Simulation summary

Task: estimate the LDA result for CoNi₂B₃ in C2/m (P = 6 GPa).
Answer: electronic DOS in a window of about ±0.4 eV centered on the Fermi energy 0.363 states/eV per atom

Q: What does r2SCAN give for ordered AlP₀.₅As₀.₅ in P3m1 ((112̄0) biaxial strain, ε = -4.5%)?
A: The static dielectric constant is 10.

Q: What does PET-OMat-S (machine-learned potential) give for Cs₄HgNi₃F₁₂ in R3̄m?
A: The G_H is 16.23 GPa, the Young's modulus (Voigt–Reuss–Hill average) is 43.26 GPa, the C11 is 63.54 GPa, the C12 is 29.88 GPa, the C13 is 30.00 GPa and the C33 is 83.61 GPa.

Task: estimate the LDA result for ordered In₀.₅Sc₀.₂₅Al₀.₂₅N in Pm ((100) biaxial strain, ε = +1%).
Answer: computed band gap E_g 1.1 eV

Q: What does r2SCAN give for BaPbSn2O6 in P4/mmm?
A: The lattice parameter a is 4.105 Å, the unit-cell parameter c is 8.201 Å, the ρ_calc is 8.146 g/cm^3 and the avg. NN distance r_NN is 2.216 Å.

Task: estimate the PET-OMat-S (machine-learned potential) result for ZrMnNi₂ in Amm2.
Answer: G_H 37.69 GPa, Young's modulus (Voigt–Reuss–Hill average) 102.8 GPa, polycrystalline Poisson's ratio ν (Hill average) 0.364, polycrystalline P-wave velocity 4.869 km/s, transverse sound velocity v_t of the polycrystalline aggregate 2.249 km/s and Debye temperature (elastic) 308.0 K

Task: estimate the PBEsol result for Sr₂TiRuO₆ in I4/m (ε_biax = +1.6% in the (001) plane, all other strains zero).
Answer: computed band gap E_g 0.0 eV

Task: estimate the PBEsol result for Li2TaNbO6 in C2 (+1% biaxial strain in the (100) plane).
Answer: CBM effective mass 2.30 mₑ